## ordered Cs0.5Rb0.5LaO2(11-20) (P-6m2), 9.3 Å film
PBEsol results
electron affinity: 0.87 eV

## AlZnNO(100) (Pca21), 13.7 Å film
HSE06 results
electron affinity: 3.16 eV

## SnZn2La5 (I4/mcm), neutral Sn-on-Zn antisite defect (Sn_Zn), 32-atom cell, from the pure elements
PET-OMat-S (machine-learned potential) results
formation energy: -1.17 eV

## Ti10Zr6PN15 (C222)
PBEsol results
density of states within about 0.4 eV of the Fermi level: 0.413 states/eV per atom

## CuPd3Fe(001) (Cmcm), 3.9 Å film
GAM results
magnetic moment: 0.87 μB per atom

## Ga2Zr2Hf(100) (P4/mbm), 7.2 Å film
r2SCAN+SOC results
work function: 3.78 eV

## Cd2GeAs4 (Pnma), Cd-site Hf (Hf_Cd), 1 in 8
HSE06 results
theoretical widest gap near the Fermi level: 0.277 eV
theoretical gap between filled and empty levels: 0.000 eV

## Al5NiCoRu3 (P4mm)
PBEsol results
density of states within about 0.2 eV of the Fermi level: 0.568 states/eV per atom
shear modulus (Hill average): 112.5 GPa
Young's modulus (Hill average): 284.6 GPa
elastic constant C11: 313.9 GPa
elastic constant C12: 143.6 GPa
elastic constant C13: 140.0 GPa

## PdScY(001) (Pnma), 8.3 Å film
PBEsol results
surface energy: 1.30 J/m²

## RuNbTa2 (Fm-3m)
HISS+SOC results
density of states within about 0.2 eV of the Fermi level: 0.445 states/eV per atom
mean Fermi velocity: 5.680 10⁵ m/s

## Sn2MoNb5 (P-4m2), neutral vacancy on the Nb sublattice (V_Nb) (site 1 of 2), 32-atom cell
r2SCAN results
mean outward shift of the defect site's first shell of neighbours: 0.010 Å
largest shift of a host atom: 0.058 Å

## CoTeI (P21/m), sheet, 1 layer
r2SCAN+rVV10 results
theoretical band gap: 0.95 eV

## RhGe4 (P3121), Ge-site In (In_Ge) (site 1 of 3), 1 in 24
HSE12s results
density of states within about 0.4 eV of the Fermi level: 0.218 states/eV per atom

## ordered Ti0.5Zr0.5S2 (C2/c)
rev-vdW-DF2 results
volume: 20.6 Å³ per atom

## Zn2RuSc2 (I4/mmm)
r2SCAN results
lattice constant a: 3.235 Å
lattice constant c: 16.18 Å

## AsP5 (Cm), sheet, 1 layer
sX-LDA results
theoretical band gap: 1.26 eV

## VSiO3 (C2/c)
PBEsol+DMFT results
remark: not the ground state
largest lasting moment of a d shell in the paramagnet: 2.955 μB
largest instantaneous moment of a d shell: 3.011 μB

## Al4RhRu3 (P4/mmm), Al-site Zn (Zn_Al) (next to 4 Rh and 4 Ru), 1 in 16
rVV10 results
density of states within about 0.4 eV of the Fermi level: 0.652 states/eV per atom

## BaH4O3 (Pmc21)
LDA results
theoretical widest gap near the Fermi level: 4.060 eV
theoretical gap between filled and empty levels: 4.060 eV

## AgMo3(010) (Cmmm), 8.7 Å film
TASK results
work function: 4.08 eV

## Sn2SiGe4C (Pm)
N12 results
formation energy: 0.35 eV per atom

## Ni2PtFeMn2 (P4mm)
r2SCAN results
volume: 12.9 Å³ per atom

## Mg2Ag3In (Cmmm), (010) surface, 6.9 Å film
LDA results
density of states within about 0.2 eV of the Fermi level: 0.357 states/eV per atom

## Mg6Ga5N (R-3c), neutral Ga vacancy (10-fold site), 24-atom cell, from the pure elements
r2SCAN+SOC results
remark: doubtful: it includes the strain energy of another functional's geometry
formation energy: 0.61 eV

## Sn3Au3CuIn2(11-20) (P3m1), 4.6 Å film
PBEsol results
surface energy: 0.64 J/m²

## ordered WS1.5Se0.5 (P21/m)
rev-vdW-DF2 results
formation energy: -0.86 eV per atom

## YZnGeN3 (Cc)
SCAN+rVV10 results
theoretical widest gap near the Fermi level: 2.667 eV
theoretical gap between filled and empty levels: 2.667 eV

## SiSTe (P21/c), 2D form, 2 layers
HSE06+D3 results
ionization energy: 6.19 eV

## ZnRh4Hf2Sc (R-3m), Zn-site Hg (Hg_Zn), 1 in 4
r2SCAN+D3(BJ)-ATM results
substitution energy: 0.85 eV

## ordered Zn0.625Hg0.375Se0.5Te0.5 (Cm)
MS1 results
remark: doubtful: it includes the strain energy of another functional's geometry
energy of mixing from Zn2SeTe and Hg2SeTe in the P3m1 structure: 14.75 meV/atom

## CaRuCoSi2 (I-4m2)
r2SCAN results
density of states within about 0.4 eV of the Fermi level: 0.472 states/eV per atom

## GaCuLa (P31m), neutral vacancy on the Cu sublattice (V_Cu) (next to 3 Ga and 6 La), 27-atom cell
r2SCAN results
density of states within about 0.4 eV of the Fermi level: 0.564 states/eV per atom